Computed values

In2Al3As3Bi2 (Imm2), on the lattice of In2Al3As3Sb2
functional: HSE06
calculated smallest direct gap: 0.430 eV

magnesium gallium telluride MgGa2Te4 (I422)
functional: HSE12s
calculated smallest direct gap: 0.196 eV